First-principles data

| Compound | Case | Method | Remark | Nuclear quadrupole coupling constant (NQCC) of gallium-69 [MHz] |
|---|---|---|---|---|
| GaN | Fe interstitial defect (Fe<sub>i</sub>), charge +3, spin 5/2, about C3v symmetry, nucleus: Ga with 4 N at 1.88 to 2.06 Å and 1 Fe at 2.54 Å, 2.54 Å from the atom with the most spin, mean of 3 alike | PBEsol on HSE06 geometries | the sign means little, as η is near 1 | -41.1 |